First-principles data

Calculations on the (110) surface of SrTcO3 [C2/m] (10.4 Å film) with r2SCAN+D3(BJ)-ATM yield an ionization energy of 3.8 eV.